rev-vdW-DF2 predicts that Al(Me-amd)(CH3) adsorbed on Al/Cu-terminated θ-CuAl2(101) (Me-amd: N,N'-dimethylacetamidinate) has an adsorbate C–C bond length of 1.49 Å. DFT (r2SCAN) gives Cr$_{i}$ in rhombohedral yttrium oxyfluoride a shortest Cr–O separation, defect charge +5 of 1.66 Å, a shortest Cr–O separation, defect charge +4 of 1.90 Å, a shortest Cr–O separation, defect charge +3 of 2.05 Å, a shortest Cr–O separation, defect charge +2 of 1.99 Å, a shortest Cr–O separation, defect charge +1 of 2.20 Å and a shortest Cr–O separation, defect charge 0 of 2.19 Å. r²SCAN+rVV10 with spin–orbit coupling predicts that P on N's site beside a vacancy of N in free-standing monolayer h-BN (remark: such values missed their lab check) has a charge-state transition level (+1/0) referenced to the VBM of 1.16 eV, a position of the +1/0 defect transition level relative to E$_{vac}$ of -4.88 eV, a charge-state transition level (0/-1) referenced to the VBM of 3.48 eV and a position of the 0/-1 defect transition level relative to E$_{vac}$ of -2.56 eV. HISS gives oxygen vacancy with incorporated nitrogen near the interface between amorphous SiO$_{2}$ and the amorphous InGaZnO$_{4}$ beneath it (depth in a-InGaZnO$_{4}$ = 0.8 Å, relative to interface 1) (remark: one site in one model; the glass itself may hold the carrier; includes a wider rearrangement of the stack; an unsure charge correction; the same calculation in HSE06 missed its lab check) a (+5/0) charge transition level above the VBM of amorphous InGaZnO$_{4}$ of 2.66 eV and a (+5/-1) charge transition level above the VBM of amorphous InGaZnO$_{4}$ of 2.68 eV. r²SCAN+rVV10 gives the reaction Si-H + H2 → Si-H + H2 of one molecule with one Si-H bond in SiN:H (Si-rich, amorphous, H content 13 at.%, model Si$_{52}$N$_{56}$H$_{16}$) (at one 1.46 Å bond picked as typical, with the attacked Si bonded to 1 H, 2 N and 1 Si, and the leaving H to 1 Si, in the product) (remark: the glass is a bond-switching model) a partial charge of the attacked silicon from Bader analysis of 2.31 e and a Bader charge on the attacking H atom of the molecule of -0.67 e. DFT (r2SCAN) gives an In atom (bonded to 6 O; to 7 O without the defect; 3.25 Å from the defect) at an O vacancy (charge +2; the missing O was bonded to 2 In and 1 Ga; nearest metals Ga at 2.3 Å, In at 2.5 Å, Zn at 2.6 Å, In at 2.9 Å and Zn at 3.2 Å) in melt-quenched amorphous InGaZnO$_{4}$ (quench rate 3 K/ps) (remark: such values missed their lab check, which had only other elements; a learned potential made the glass; includes a lasting rearrangement of the glass) a ¹¹⁵In NQCC (C_Q) of -80 MHz and an EFG asymmetry parameter η of 0.45. binary-encounter-Bethe (BEB) theory on G0W0 levels//ωB97X-D3(BJ) predicts that gaseous CoFCl(tmeda) (name: chlorofluoro(tetramethylethylenediamine)cobalt) (remark: not checked against measurements) has a total cross section for ionization by electron impact at 70 eV of 28.9 Å², a total cross section for ionization by electron impact at 100 eV of 29.0 Å², a total cross section for ionization by electron impact at 200 eV of 24.3 Å², a total cross section for ionization by electron impact at 500 eV of 14.9 Å² and a total cross section for ionization by electron impact at 1000 eV of 9.24 Å². r²SCAN on HSE06 geometries predicts that the S$_{O}$–B$_{Si}$ complex in alpha-quartz silica (charge 0, spin 1/2, about C1 symmetry, nucleus: B with 3 O at 1.37 Å, part of the defect, 2.52 Å from the atom with the most spin) has a nuclear quadrupole coupling constant of ¹¹B of 3.25 MHz and a Voronoi atomic spin population ρ of -0.004 electrons. harmonic transition-state theory on optB88-vdW//rev-vdW-DF2 gives SiHI$_{2}$* → SiI$_{2}$* + H* on the Mo/Si-terminated (110) surface of tetragonal MoSi$_{2}$ (remark: the same calculation in rev-vdW-DF2 missed its lab check on barriers) a log10 k$_{f}$(200 °C) in s⁻¹ of 4.1, a log10 k$_{f}$(300 °C) in s⁻¹ of 5.7, a log10 k$_{f}$(400 °C) in s⁻¹ of 6.9 and a log10 of the reverse rate coefficient in s⁻¹ per surface site at 300 °C, for unit coverages of the reacting species of 6.9. r²SCAN+rVV10 gives a short-circuited Pt(111)/Hf$_{0.5}$Zr$_{0.5}$O$_{2}$(111)/Pt(111) capacitor with the film in the ferroelectric Pca2_1 phase (6 cation planes thick, ordered alloy, fcc Pt strained to fit the film, abrupt single-domain model, polarization counted from cubic fluorite, with 1/2 O removed and 1/2 N added for each outermost cation at its top interface, polarized away from the top interface, at the interface that the polarization points away from) (remark: not checked against measurements) a maximum height of the film's O atoms above its outermost cation plane of 0.52 Å. RPBE predicts that GaN (gallium nitride) in No. 216 (under uniaxial tension along [100], all other stress components relaxed) has a σ$_{true}$ at 15% tensile strain of 29.8 GPa, a σ$_{true}$ at 17.5% tensile strain of 35.0 GPa, a σ$_{true}$ at 20% tensile strain of 39.9 GPa, a σ$_{true}$ at 22.5% tensile strain of 44.4 GPa, a σ$_{true}$ at 25% tensile strain of 48.4 GPa and a σ$_{true}$ at 27.5% tensile strain of 51.8 GPa. rev-vdW-DF2 predicts that an ordered monolayer of the thiol C11H24S (R-SH → RS* + ½ H2, R = undecyl) on adsorbate-free Ni(111) surface (molecular coverage 3.85 nm⁻², 1 per periodic cell) has a no. of gauche bonds in tails of 0 per cell, an average number of bonds anchoring the adsorbate to the surface of 3 per molecule and an average distance from the adsorbate's S to the surface Ni atoms it is bonded to of 2.18 Å. rev-vdW-DF2 with spin-orbit coupling predicts that PtSe$_{2}$ under ZrSSe (S-Zr-Se from the bottom), AbC AcB-stacked bilayer (bottom-up stacking notation, uppercase anions, strained into a commensurate 1×1 cell) (remark: not checked against measurements) has an absolute Γ-point VBM position (referenced to the vacuum above) of -5.598 eV, a contribution of layer 1 from the bottom to the valence band maximum of 98 %, a contribution of layer 2 from the bottom to the valence band maximum of 2 %, a conduction band edge at M with respect to the vacuum level above the slab of -5.399 eV, a fraction of the CBM state localized on layer 1 from the bottom of 2 % and a fraction of the CBM state localized on layer 2 from the bottom of 98 %. HISS gives Ag$_{i}$ in alpha-aluminum oxide (total magnetic moment 0 μB for q = +1 and 1 μB for q = 0) (remark: the same atoms are lower as another defect; one charge is never the lowest (negative U)) a ΔQ (+1/0) of 4.20 amu^½ Å and a max. atomic displacement, +1/0 of 0.32 Å. LDA on r²SCAN+rVV10 geometries gives a ferroelectric Pca2_1 ZrO$_{2}$(001) film sandwiched between W(110) electrodes under short-circuit conditions (8 cation planes thick, bcc W strained to fit the film, abrupt single-domain model, polarization counted from cubic fluorite, with 1 O removed for each outermost cation at its top interface, polarized toward the top interface) (remark: not checked against measurements; includes any change in the interface's reconstruction) an uncorrected reaction energy for oxygen loss from the stoichiometric interface, referred to O$_{2}$ at 0 K of 4.94 eV per O removed. RPBE-D3//r²SCAN+rVV10 gives Hf(NMe2)4 adsorbed on bare InAs(110) (coverage 0.64 per nm², intact) (remark: the same calculation in r2SCAN+rVV10 missed its lab check) an adsorbate binding energy E$_{b}$ (more negative = stronger binding) of -1.28 eV.